DFT results

HSE06 hybrid DFT run on CoPTe (P2₁/c), (010) facet, d_slab = 11.5 Å finished: electron affinity = 4.62 eV
DFT (PBEsol) run on Li₃MgAl₄ intermetallic (P4̄m2), Cd incorporated on the Li sublattice (CdLi) (14-fold site), sublattice concentration 1/12 finished: density of states within about 0.4 eV of the Fermi level = 0.329 states/eV per atom
vdW-DF3-opt2 run on NiAg₇ intermetallic (Fm3̄m) (remark: doubtful) finished: density of states within about 0.4 eV of the Fermi level = 0.378 states/eV per atom
r2SCAN meta-GGA run on RuAgF6 (R-3), neutral Ag interstitial, 32-atom cell, from the pure elements finished: formation energy = 0.36 eV